Simulation summary

[HSE06] EuHg (Pm-3m), (110) face, slab thickness = 5.4 Å (remark: doubtful: it includes the strain energy of another functional's geometry): surface energy = 0.54 J/m^2
[PBEsol] Mn2Fe3Ni2 (C2/m), (100) surface, 14.8 Å film (remark: not the ground state; doubtful): surface energy = 3.05 J/m^2
[PET-MAD-S 1.6 (machine-learned potential)] ordered Ba₀.₅Sr₀.₅Te (R3m), (11-20) face, slab thickness = 4.7 Å: surface energy = 0.48 J/m^2
[PBEsol] Hf6GeAs2 (P-62m), (10-10) surface, 18.7 Å film: surface energy = 1.81 J/m^2
[r2SCAN+rVV10] Li₂AgAsS₄ (I-42m), (100) face, slab thickness = 8.3 Å: surface energy = 0.66 J/m^2
[HSE06] BaIrGe (P4/nmm), (100) face, slab thickness = 6.3 Å (remark: doubtful: it includes the strain energy of another functional's geometry): surface energy = 0.79 J/m^2
[PBEsol] Y4RuCu3 (P4/mmm), (110) surface, 12.0 Å film: surface energy = 1.29 J/m^2
[r2SCAN] BaRhIrSn₂ (I-4m2), (100) face, slab thickness = 4.4 Å: surface energy = 0.97 J/m^2